ScHg2Sn [P4/mmm] by r²SCAN+rVV10 → volume 22 Å³/atom
LaCo2As3 [Pbcm] by r²SCAN+rVV10 → volume 17 Å³/atom
Sn3Zn3P4 [P-4m2] by r²SCAN+rVV10 → volume 22 Å³/atom
Ga5Ge2Bi [Pm] by r²SCAN → volume 23 Å³/atom
HfInSbS5 [P21/m] by r²SCAN+rVV10 → volume 24 Å³/atom
Nb2Fe2Lu2Sr3As2N6S [I4mm] by r²SCAN → volume 16 Å³/atom
Ag3SeO4F [P-43m] by r²SCAN → volume 15 Å³/atom
Hf2AgSe4 [P63/mmc] by r²SCAN+rVV10 → volume 23 Å³/atom